DFT results

TiNaRbF6 [F-43m] by PET-MAD-S 1.6 (machine-learned potential) → shear modulus (VRH average) 17.12 GPa, Hill Young's modulus EH 44.19 GPa, C11 66.13 GPa, C12 19.61 GPa, C44 13.92 GPa
L12 AuAg3 [Pm-3m] by EAM (force field) → shear modulus (VRH average) 34.29 GPa, Hill Young's modulus EH 93.40 GPa, C11 137.2 GPa, C12 100.6 GPa, C44 52.18 GPa, Poisson's ratio νH in the Hill approximation 0.362
ordered InP0.5As0.5 [P-4m2] by DFT (PBEsol) → shear modulus (VRH average) 28.29 GPa, Hill Young's modulus EH 73.06 GPa, C11 102.6 GPa, C12 28.93 GPa, C13 45.29 GPa, C33 81.31 GPa
NbTaNa2O6 [P4/mmm] by MACE-MPA-0 (machine-learned potential) → shear modulus (VRH average) 99.61 GPa, Hill Young's modulus EH 252.8 GPa, C11 391.9 GPa, C12 77.94 GPa, C13 77.12 GPa, C33 395.4 GPa
AlNa2BC2 [P-6m2] by PET-MAD-S 1.6 (machine-learned potential) → shear modulus (VRH average) 37.75 GPa, Hill Young's modulus EH 100.5 GPa, C11 237.7 GPa, C12 196.4 GPa, C13 0.44 GPa, C33 142.5 GPa
InCuO [Cmme] by DFT (PBEsol) (remark: doubtful: it relaxed to a cell whose proportions differ from the given one's by over 8%) → shear modulus (VRH average) 6.92 GPa, Hill Young's modulus EH 19.82 GPa, Poisson's ratio νH in the Hill approximation 0.432, polycrystalline longitudinal sound velocity 2.945 km/s, S-wave velocity of the polycrystalline material 1.018 km/s, θD from elastic constants 136.4 K
Zn3LaB [Pm-3m], under an applied pressure of 4 GPa by PET-OMat-S (machine-learned potential) → shear modulus (VRH average) 12.43 GPa, Hill Young's modulus EH 35.54 GPa, C11 103.0 GPa, C12 75.31 GPa, C44 11.55 GPa, Poisson's ratio νH in the Hill approximation 0.430
Au2PdPt [P2/m] by EAM (force field) → shear modulus (VRH average) 37.25 GPa, Hill Young's modulus EH 104.9 GPa, Poisson's ratio νH in the Hill approximation 0.408, polycrystalline longitudinal sound velocity 3.632 km/s, S-wave velocity of the polycrystalline material 1.429 km/s, θD from elastic constants 192.0 K
Ta2NbWO8 [P2/m] by PET-MAD-S 1.6 (machine-learned potential) → shear modulus (VRH average) 102.2 GPa, Hill Young's modulus EH 270.5 GPa, Poisson's ratio νH in the Hill approximation 0.324, polycrystalline longitudinal sound velocity 6.536 km/s, S-wave velocity of the polycrystalline material 3.339 km/s, θD from elastic constants 492.4 K
ZrAl5C6 [C2/m] by MACE-MPA-0 (machine-learned potential) → shear modulus (VRH average) 50.08 GPa, Hill Young's modulus EH 136.3 GPa, Poisson's ratio νH in the Hill approximation 0.360, polycrystalline longitudinal sound velocity 7.681 km/s, S-wave velocity of the polycrystalline material 3.587 km/s, θD from elastic constants 547.4 K
HfW3Si5 [Cm] by MACE-MPA-0 (machine-learned potential) → shear modulus (VRH average) 117.3 GPa, Hill Young's modulus EH 299.6 GPa, Poisson's ratio νH in the Hill approximation 0.278, polycrystalline longitudinal sound velocity 5.925 km/s, S-wave velocity of the polycrystalline material 3.287 km/s, θD from elastic constants 444.0 K
ZnCd2S2Se [P3m1] by PET-OMat-S (machine-learned potential) → shear modulus (VRH average) 19.73 GPa, Hill Young's modulus EH 52.58 GPa, C11 79.91 GPa, C12 36.99 GPa, C13 34.77 GPa, C33 98.84 GPa
In2AgIrBa [I4mm] by PET-MAD-S 1.6 (machine-learned potential) → shear modulus (VRH average) 21.17 GPa, Hill Young's modulus EH 56.82 GPa, C11 84.95 GPa, C12 33.16 GPa, C13 55.11 GPa, C33 91.87 GPa
TiTaO4 [R-3m] by CHGNet 0.3.0 (machine-learned potential) → shear modulus (VRH average) 80.03 GPa, Hill Young's modulus EH 217.3 GPa, C11 351.6 GPa, C12 168.9 GPa, C13 227.9 GPa, C33 351.0 GPa
ordered Sc0.75Ga0.25N [Cmmm] by DFT (PBEsol) → shear modulus (VRH average) 136.0 GPa, Hill Young's modulus EH 335.9 GPa, Poisson's ratio νH in the Hill approximation 0.235, polycrystalline longitudinal sound velocity 8.855 km/s, S-wave velocity of the polycrystalline material 5.213 km/s
PbLa3 [Pm-3m] by MACE-MPA-0 (machine-learned potential) → shear modulus (VRH average) 21.06 GPa, Hill Young's modulus EH 53.26 GPa, C11 53.87 GPa, C12 29.59 GPa, C44 30.45 GPa, Poisson's ratio νH in the Hill approximation 0.264